DFT results

| compound | symmetry | case | method | remark | result | lab value |
|---|---|---|---|---|---|---|
| CaBi2HfO6 | R3 | at 6 GPa | HSE06 | - | theoretical Eg 4.2 eV | - |
| Rb2AgZrOF5 | I4mm | on the lattice of Rb2NaZrOF5 | r2SCAN | without LO-TO splitting | highest phonon wavenumber at q = 0 (without LO–TO splitting) 793 cm⁻¹ | - |
| Bi2InTe2Se2Cl | Cm | - | PET-MAD-S 1.6 (machine-learned potential) | doubtful: this method may have relaxed the cell to another structure than the given one | mean atomic volume 31 A^3/atom | - |
| HgZn4Se3Te2 | R3m | - | PET-MAD-S 1.6 (machine-learned potential) | - | elastic stiffness constant C44 21.70 GPa; VRH Poisson's ratio 0.297; vL (polycrystal) 3.709 km s⁻¹; polycrystalline transverse sound velocity 1.993 km s⁻¹; Debye temperature from elastic wave velocities 223.2 K | - |
| Zr4SiGe | I422 | - | optB86b-vdW | - | mean atomic volume 19 A^3/atom | - |
| SnSi4Ge2C | Cm | (001) plane strained biaxially by -3% | LDA | doubtful | strain energy Es 17.02 meV atom⁻¹ | - |
| SnNb2O6 | C2/c | - | HSE06 | - | theoretical minimum direct energy gap 2.652 eV | - |
| ThCdNAs | R-3m | +1.5% strain applied along the [11-20] axis | PBEsol | without LO-TO splitting | highest phonon wavenumber at q = 0 (without LO–TO splitting) 529 cm⁻¹ | - |
| Ti4BN3 | Pm-3m | using the Zr4BN3 cell parameters | PBEsol | - | DOS within ~0.2 eV of EF 0.484 states/eV per atom | - |
| Rh2Cu3 | R-3m | (0001) plane strained biaxially by +1.5% | optB88-vdW | - | DOS within ~0.2 eV of EF 0.926 states/eV per atom | - |
| Ba2ZnWO6 | I4/mmm | using the Sr2ZnWO6 cell parameters | r2SCAN | - | static relative permittivity 22 | unstrained Ba2ZnWO6 (Fm-3m): static permittivity = 29.1 (ceramic, at 6.8 GHz, sintered at 1330 C) |
| Al4P3N | P-43m | - | HSE06 | - | hole conductivity effective mass (directional harmonic mean) 0.402 m_0 | - |